Computed values

[GFN1-xTB (tight binding)] W3Se5S, sheet: calculated direct band gap = 2.069 eV